Computed values

At the DFT (PBEsol) level, SrCaO2 in I41/amd (+1.5% uniaxial strain along [110]) shows a lowest optical phonon at the zone centre (negative if imaginary) of 137.7 cm⁻¹, a mean electronic relative permittivity of 3.866 and a long-wavelength refractive index (mean over directions) of 1.966.

At the SevenNet-l3i5 (machine-learned potential) level, Ta2VGe6 in C222 shows a lowest optical phonon at the zone centre (negative if imaginary) of 82.82 cm⁻¹.

According to CAM-B3LYP+SOC, BaCa3S4 in P4/mmm has a lowest optical phonon at the zone centre (negative if imaginary) of 64.40 cm⁻¹.

According to DFT (PBEsol), pyrite-type ZnO2 (+2% biaxial strain in the (001) plane) has a lowest optical phonon at the zone centre (negative if imaginary) of 120.8 cm⁻¹.

At the HSE06 hybrid DFT level, Zr2N in I41/amd (+1.5% biaxial strain in the (001) plane) shows a lowest optical phonon at the zone centre (negative if imaginary) of 164.6 cm⁻¹.

At the r2SCAN meta-GGA level, Zn3In2O6 in R3m shows a lowest optical phonon at the zone centre (negative if imaginary) of 54.05 cm⁻¹.

At the HSE06 hybrid DFT level, RuPtCuAl3 in Amm2 shows a lowest optical phonon at the zone centre (negative if imaginary) of 69.17 cm⁻¹.

According to HSE06+D3(BJ), As4Se5 in P21/m (at 6 GPa) has a lowest optical phonon at the zone centre (negative if imaginary) of 27.25 cm⁻¹.

According to r2SCAN meta-GGA, Ti3Ta2NbV3Ru3 in Cmm2 has a lowest optical phonon at the zone centre (negative if imaginary) of 118.8 cm⁻¹.

At the HSE06 hybrid DFT level, CrB-type YGe (-1.6% biaxial strain in the (001) plane) shows a lowest optical phonon at the zone centre (negative if imaginary) of 116.3 cm⁻¹.

According to vdW-DF-C09, CoAl2 in Fm-3m (on the lattice of PtAl2) has a lowest optical phonon at the zone centre (negative if imaginary) of 179.2 cm⁻¹.

At the DFT (PBEsol) level, BaNi2Ge2O7 in I4/mmm (remark: not the ground state) shows a lowest optical phonon at the zone centre (negative if imaginary) of 104.2 cm⁻¹.